DFT results

MnPt2Au (P4/mmm, No. 123); r2SCAN meta-GGA; bulk modulus K: 196 GPa
UNTe (P4/nmm, No. 129); r2SCAN meta-GGA; G-modulus: 28.1 GPa; modulus of elasticity: 68.4 GPa; Poisson ratio (ν): 0.22; theoretical density: 9.60 g/cc; modulus of hydrostatic compression: 20.1 GPa; universal anisotropy: 5.8 [measured: density 10.24 g/cm³ (PbFCl type, measured directly, not X-ray density, direct density measurement)]
RbSCl3 (P-1, No. 2); r2SCAN+SOC; r²SCAN bandgap including SOC: 2.39 eV
Ca2RhIn3 (P63/mmc); r2SCAN meta-GGA; reflection dip wavelength λ_dip: 570 nm; reflectivity at the bottom of the spectral dip: 54 %
C12H12Br2N2Zn (P-1, No. 2); r2SCAN+rVV10; computed bandgap energy: 3.75 eV
FeScO2Cl2 (Pmm2); r2SCAN+U+rVV10 shifted to the HSE06 gap; na(589 nm): 2.14; refractive index nb at 589 nm: 2.03; n (E ∥ c, λ = 589 nm): 2.01
Ti2MnFe3 (P63/mmc); r2SCAN meta-GGA; principal component of the electric field gradient at the titanium site: 0.55 ×10²¹ V/m²; EFG asymmetry (Ti): 0.00; Ti quadrupolar coupling constant CQ (absolute value): 3.31 MHz; highest nuclear quadrupole resonance frequency of titanium: 0.709 MHz; principal component of the electric field gradient at the manganese site: -4.92 ×10²¹ V/m²; EFG asymmetry (Mn): 0.00
Li4Sr3Sn2N6 (C2/m, No. 12); r2SCAN meta-GGA; computed minimum vertical band gap in the presence of SOC: 1.88 eV
LaMg4Rh2 (P4_2/mnm, No. 136); r2SCAN meta-GGA; second-order elastic constant C11: 96.2 GPa; second-order elastic constant C12: 40.3 GPa; second-order elastic constant C13: 66.4 GPa; second-order elastic constant C33: 86.3 GPa; second-order elastic constant C44: 36.3 GPa; second-order elastic constant C66: 35.6 GPa
C2H10Co2F4N2O6P2 (C2/c); r2SCAN+rVV10; F 2p orbital occupancy per atom: 5.6; DOS-weighted average of E − E_VBM over occupied F 2p states: -5.84 eV
Ca2Pd3AgAl4 (P-4m2, No. 115); r2SCAN meta-GGA; second-order elastic constant C11: 120 GPa; second-order elastic constant C12: 57.2 GPa; second-order elastic constant C13: 86.0 GPa; second-order elastic constant C33: 104 GPa; second-order elastic constant C44: 26.8 GPa; second-order elastic constant C66: 18.0 GPa
Ta2WRu (Fm-3m, No. 225); r2SCAN meta-GGA; Fermi-level density of states g(EF) in the presence of SOC: 0.22 per eV per atom; spin-orbit-corrected cohesive energy E_coh: 7.50 eV per atom
ferrosoferric oxide (P2_1, No. 4); r2SCAN+U; formation energy: -1.64 eV per atom [measured: Fe3O4 (Fd-3m): formation enthalpy -1118.4 kJ/mol, or -1.6559 eV/atom]
Ce2Ni12As7 (P-6, No. 174); r2SCAN meta-GGA; As 4s orbital occupancy per atom: 1.6; centroid of the occupied As 4s PDOS (EF = 0): -12.40 eV; As 4p orbital occupancy per atom: 3.8; centroid of the occupied As 4p PDOS (EF = 0): -4.84 eV
Ba2SrPuO6 (P21/c); r2SCAN shifted to the HSE06 gap; n(0): 1.98; high-frequency dielectric constant ε∞: 3.92; refractive index at 589 nm: 2.03; long-wavelength birefringence: 0.024; birefringence (λ = 589 nm): 0.030; Abbe number: 27
NaZnCrCl6 (P-31c, No. 163); r2SCAN+U; maximum local spin magnetic moment μ_spin within a sphere: 2.74 μB
Zr8O3N2 (C2/m, No. 12); r2SCAN meta-GGA; second-order elastic constant C11: 316 GPa; second-order elastic constant C12: 107 GPa; second-order elastic constant C13: 120 GPa; second-order elastic constant C22: 344 GPa; second-order elastic constant C23: 115 GPa; second-order elastic constant C33: 305 GPa
Ba2TiAs2 (Ibam, No. 72); r2SCAN+rVV10; mean Ba Bader volume: 30.4 Å³; mean Ti Bader volume: 12.6 Å³; mean As Bader volume: 39.3 Å³
4H-zinc monoselenide (P6_3mc, No. 186); r2SCAN meta-GGA; second-order elastic constant C11: 108 GPa; second-order elastic constant C12: 48.9 GPa; second-order elastic constant C13: 37.1 GPa; second-order elastic constant C33: 123 GPa; second-order elastic constant C44: 25.4 GPa
LaCuW2O8 (P-1); r2SCAN meta-GGA; ratio of bulk to shear moduli (K/G): 2.46; speed of sound (longitudinal): 4.53 km/s; transverse sound velocity: 2.33 km/s; Debye-averaged speed of sound: 2.60 km/s; Debye temperature: 325 K; amorphous limit of the lattice thermal conductivity: 0.90 W/(m K)
Sr2CaSb2 (P-3m1, No. 164); r2SCAN+rVV10; bulk modulus K: 34 GPa
YbAl3AmO7 (Cmm2, No. 35); r2SCAN meta-GGA; average QTAIM charge of Yb: 1.94 e; average QTAIM charge of Al: 2.55 e; average QTAIM charge of Am: 1.92 e; average QTAIM charge of O: -1.64 e
CsRb2AgF5 (Immm, No. 71); r2SCAN meta-GGA; magnetization: 0.063 T; spin polarization P at the Fermi energy: -100 %
CaRuIn5 (P4/mmm, No. 123); r2SCAN meta-GGA; formation energy: -0.31 eV per atom